Computed values

- monoclinic (P21/c) ZrO2, clamped to the polar phase's (001) plane at 0% biaxial strain, in its own lowest orientation: r²SCAN+rVV10 effective CN of Zr 6.7, average bond distance of Zr to its bonded neighbors 2.142 angstrom, effective CN of O 3.4, average bond distance of O to its bonded neighbors 2.141 angstrom